Task: estimate the r2SCAN on r2SCAN+rVV10 geometries result for an O atom (in a molecule with no bond to the surface; bonded to P) of intact adsorbed BuPO3H2 on a-SiO2 (4.1 Si-CH3/nm²) (θ = 0.69 nm⁻²) (remark: one small patch, and a learned potential made the glass).
Answer: ground-state Bader charge of O -1.48 e, Bader charge of O with the core hole (hole charge included) -0.82 e and ΔN_Bader of the adsorbate (core-hole state minus ground state, overestimates charge transfer) 0.07